Simulation summary

crystal & symmetry & case & functional & remark & result \\
\hline
PdN2O6 & P21/c & - & v2-sregTM & doubtful & harmonic mean of the directional hole effective masses 3.503 mₑ \\
YAgSe2 & P-3m1 & - & r2SCAN+SOC & - & harmonic mean of the directional hole effective masses 0.345 mₑ \\
Sn2S3 & R-3 & - & AK13 & - & harmonic mean of the directional hole effective masses 1.206 mₑ \\
Ba3SiO5 & P-43m & - & PBEsol+D4 & doubtful & harmonic mean of the directional hole effective masses 0.961 mₑ \\
Ba2TeH2 & I4/mmm & - & GLLB-SC & doubtful & harmonic mean of the directional hole effective masses 0.886 mₑ \\
In2GaTeSe2 & Cm & - & r2SCAN+D3(BJ)+SOC & - & harmonic mean of the directional hole effective masses 0.261 mₑ \\
Sr5CaSeTe5 & Cm & - & DFT-r2SCAN & - & harmonic mean of the directional hole effective masses 0.392 mₑ; energy relative to the composition-weighted average of Sr6SeTe5 and Ca6SeTe5 in their C2/m forms 6.765 meV/atom \\
AlGaTe5 & I-4 & - & DFT (LDA) & - & harmonic mean of the directional hole effective masses 0.316 mₑ; shear modulus (VRH average) 22.11 GPa; VRH Young's modulus 52.11 GPa; Γ-point frequency of the computational cell's topmost phonon branch 321.4 cm^-1; energy relative to the composition-weighted average of Ga2Te5 and Al2Te5 in their I4/m forms 0.920 meV/atom; Hill-averaged Poisson ratio 0.178 \\
Zn2SnS4 & P-42m & - & DFT-r2SCAN & - & harmonic mean of the directional hole effective masses 0.512 mₑ; median photon energy of the optical transitions 6.278 eV \\
MgWO4 & C2/c & - & r2SCAN+D3(BJ) & doubtful & harmonic mean of the directional hole effective masses 1.523 mₑ \\
ordered Na0.25Li0.75N3 & C2/m & - & r2SCAN+D3(BJ) & - & harmonic mean of the directional hole effective masses 1.954 mₑ \\
Si3CO8 & C2 & - & DFT-PBEsol & doubtful & harmonic mean of the directional hole effective masses 5.546 mₑ \\
Ba2NiPtO6 & P3m1 & - & LMBJ & doubtful & harmonic mean of the directional hole effective masses 2.703 mₑ \\
Mg2ZrO4 & C2/m & - & MVS & - & harmonic mean of the directional hole effective masses 0.998 mₑ \\
GeSb2SeTe3 & Pm & - & DFT (LDA) & doubtful: the gap is so narrow that the bands may be inverted & harmonic mean of the directional hole effective masses 0.144 mₑ \\
ZrOTe & P4/nmm & - & r2SCAN+D3(BJ) & - & harmonic mean of the directional hole effective masses 0.434 mₑ \\
LuGaO3 & R-3c & - & TASK & - & harmonic mean of the directional hole effective masses 1.578 mₑ \\
HfSn4S9Se & Cm & nanosheet, layer number N = 1 & r2SCAN+D3(BJ) & - & harmonic mean of the directional hole effective masses 0.314 mₑ \\
Li3PS2O2 & Fmm2 & - & DFT (LDA) & doubtful: it relaxed to a cell whose proportions differ from the given one's by over 8% & harmonic mean of the directional hole effective masses 1.020 mₑ; Γ-point frequency of the computational cell's topmost phonon branch 992.6 cm^-1 \\
KIBr & C2/m & - & DFT-HSE06 & - & harmonic mean of the directional hole effective masses 1.565 mₑ \\
NaLiTa2S4 & P-3m1 & - & DFT-r2SCAN & - & harmonic mean of the directional hole effective masses 0.574 mₑ \\
CsRbInBiI6 & R3 & - & DFT (LDA) & - & harmonic mean of the directional hole effective masses 0.066 mₑ \\
CdAl4Sb3AsSe & Pm & - & DFT-PBEsol & - & harmonic mean of the directional hole effective masses 0.210 mₑ; median photon energy of the optical transitions 3.682 eV; energy relative to the composition-weighted average of CdAl4As4Se and CdAl4Sb4Se in their R3m forms 13.42 meV/atom \\
YLuBiSbO8 & C2 & - & TASK & - & harmonic mean of the directional hole effective masses 4.207 mₑ \\